DFT results

We ran r2SCAN+rVV10 on an isolated F adatom on 2% biaxially compressed free-standing monolayer 2H-MoS$_2$ (remark: not checked against measurements) and found that its binding energy of the free neutral atom to the sheet (positive if bound) is 1.37 eV. When a nitrogen-on-boron antisite in h-BN (spin-polarized, total moment 0 μB at charge state +2 and 1 μB at charge state +1) is calculated with HSE06, the (2+/+) double donor level above the valence band is 0.23 eV and the (2+/+) double donor level below the conduction band is 5.32 eV. We ran r2SCAN+rVV10 on the band of the symmetric S-O stretch of O bonded to Hf and S (mixed with the skeletal bend at S bonded to C and three O; one mode per cell) at the reacting site after the step OH* + MeSO3H → O3SMe* + H2O on hydroxylated monoclinic HfO2(-111), with 2.3 terminal OH and 2.3 bridging OH per nm² (1.3 nm² cell) (remark: not checked against measurements; the product may have lower forms) and found that its per-cell infrared absorption intensity for light polarized normal to the surface is 190 km/mol. When Ga interstitial in a-Ti$_{42}$Si$_8$N$_{50}$ (geometry-optimized from the largest cavities, site average) is calculated with r2SCAN (remark: a learned potential made the glass), the electrons lost by Ga at its resting site (Bader analysis) is 0.27 e, the Bader atomic volume of Ga in the relaxed resting position is 16.9 Å3, the m_Ga at the local minimum is 0 μ_B and the relaxed NN distance around Ga is 2.11 Å. When an O atom (in C2H3O2; bonded to C, and to Zn of the surface) of reacted acetic acid (split into C2H3O2 (on Zn) and H (on O)) on hydroxylated wurtzite ZnO(10-10), with 3.0 terminal OH, 3.0 bridging OH and 3.0 H2O per nm² (coverage 0.75 per nm²) is calculated with PBEsol ΔSCF on r2SCAN+rVV10 geometries (remark: not checked against measurements; other products may be lower), the O 1s binding energy shift relative to O bonded to C in gas-phase AcOH is -1.94 eV. We ran LAK with a full core hole on r2SCAN geometries on the O atom (of those within 4 Å) whose 1s level changes most at an O vacancy (charge 0) in a-InGaZnO$_4$ cooled at a rate of 3 × 10¹² K/s (remark: such values missed their lab check; a learned potential made the glass; some sites may ionize in a larger cell; some sites include a lasting rearrangement of the glass) and found that its arithmetic mean of the oxygen K-edge onsets of 31 sites (defined at 0.25 Mb, 1 eV spectral broadening, energy axis calibrated with the measured ZnO peak) is 531.82 eV, its minimum O K-edge absorption onset over 31 sites (cross-section threshold 0.25 Mb, 1 eV broadening, calibrated to the measured ZnO peak) is 531.00 eV, its maximum O K-edge absorption onset over 31 sites (cross-section threshold 0.25 Mb, 1 eV broadening, calibrated to the measured ZnO peak) is 532.97 eV, its variability (1 SD) of the O K-edge absorption threshold across 31 sites is 0.49 eV and its mean O K-edge onset energy of the 5 sites coordinated by 1 In and 2 Ga (at a cross section of 0.25 Mb, 1 eV broadening, aligned to the experimental ZnO peak) is 532.03 eV. We ran PW6B95-D3(BJ)//ωB97X-D3(BJ) on the gas-phase reaction MoO$_2$Br$_2$ + CH$_3$SH → MoO$_2$(CH$_3$S)Br + HBr (remark: the same calculation in ωB97M-V missed its lab check on transition metals' reaction enthalpies) and found that its enthalpy change of the reaction at 298 K is 22.5 kJ mol⁻¹. We ran PBEsol on Sn-substituted Pca2₁ HfO$_2$, 6.25% of cation sites (epitaxially strained to the (001) plane of the polar phase at -2% biaxial strain, in its own lowest-energy orientation, single Hf$_{30}$Sn$_2$O$_{64}$ SQS) (remark: not checked against measurements) and found that its energy relative to the polar orthorhombic Pca2_1 film is -21.7 meV per formula unit.